Calculated properties

| Compound | Symmetry | System | Functional | Remark | Result |
|---|---|---|---|---|---|
| Al₂GaPAs₂ | Imm2 | - | PBEsol | - | a-axis lattice constant 3.963 Å; unit cell dimension b 3.964 Å; c 16.78 Å; mass per unit volume 3.835 g/cm3; average distance from each atom to its closest neighbor 2.416 Å; shortest interatomic contact 2.386 Å |
| LiAgTa₂O₆ | R3 | point defect V_Ta⁰ (site 2 of 2), 40-site supercell, all Δμ = 0 relative to the elemental phases | TPSS | doubtful: it includes the strain energy of another functional's geometry | defect formation energy 13.37 eV |
| ZrCuSi₂ (100) | P4/nmm | 7.4 Å thick | PBEsol | - | DOS within ~0.2 eV of E_F 0.546 states/eV per atom |
| NbWSSe3 | Pm | - | LDA | doubtful: it includes the strain energy of another functional's geometry | heat of formation -0.83 eV/atom |